Calculated properties

At the HSE06 hybrid DFT level, an aluminum vacancy paired with a nitrogen substitutional on oxygen in α-Al$_2$O$_3$ (remark: N_O–v_Al can rearrange into a lower defect) shows a metastable E(4+/3+) - E$_{VBM}$ of 1.51 eV, a metastable E$_{CBM}$ - E(4+/3+) of 6.60 eV, a metastable E(−/2−) - E$_{VBM}$ of 3.15 eV, a metastable E$_{CBM}$ - E(−/2−) of 4.95 eV, a metastable E(2−/3−) - E$_{VBM}$ of 2.89 eV and a metastable E$_{CBM}$ - E(2−/3−) of 5.22 eV.
According to HSE06 hybrid DFT, a scandium substitutional on hafnium paired with an aluminum substitutional on hafnium in HfZrO$_4$ (space group Pc, no. 7) (an ordered alloy) has a metastable E(−/2−) - E$_{VBM}$ of 1.32 eV and a metastable E$_{CBM}$ - E(−/2−) of 4.26 eV.
At the HSE06 hybrid DFT level, interstitial nitrogen paired with a germanium substitutional on aluminum in AlN (remark: the host may rearrange around Ge_Al–N_i(-4); Ge_Al–N_i(-4) may not be converged) shows a metastable E(3−/4−) - E$_{VBM}$ of 4.95 eV and a metastable E$_{CBM}$ - E(3−/4−) of 0.65 eV.
According to r2SCAN meta-GGA, S on O's site next to interstitial N in monoclinic HfO2 (space group P21/c) (remark: S_O–N_i(+8) may not be converged; S_O–N_i can rearrange into a lower defect; a level of S_O–N_i may be missing) has a metastable E(8+/7+) - E$_{VBM}$ of -0.01 eV.
According to r2SCAN meta-GGA, a lanthanum substitutional on zirconium paired with a gallium substitutional on zirconium in monoclinic ZrO$_2$ (space group P2$_1$/c, no. 14) has a metastable E(−/2−) - E$_{VBM}$ of 0.84 eV.
According to HSE06 hybrid DFT, a silicon-on-nitrogen antisite defect paired with a germanium substitutional on silicon in beta-Si$_3$N$_4$ (remark: some electrons of Ge_Si–Si_N(-3) may be the host's own; Ge_Si–Si_N can rearrange into a lower defect) has a metastable E(2−/3−) - E$_{VBM}$ of 5.11 eV and a metastable E$_{CBM}$ - E(2−/3−) of 0.66 eV.
According to r2SCAN meta-GGA, hydrogen at an interstitial site paired with a fluorine substitutional on oxygen in HfSiO$_4$ (space group I4$_1$/amd, no. 141) (remark: the host may rearrange around F_O–H_i(-2)) has a metastable E(−/2−) - E$_{VBM}$ of 5.10 eV and a metastable E(2−/3−) - E$_{VBM}$ of 6.24 eV.
At the r2SCAN meta-GGA level, a nitrogen substitutional on oxygen paired with a gallium-on-zinc antisite defect in InGaZnO$_4$ (space group P2/m, no. 10) (an ordered alloy) (remark: Ga_Zn–N_O(+4) may not be converged) shows a metastable E(4+/3+) - E$_{VBM}$ of -0.11 eV.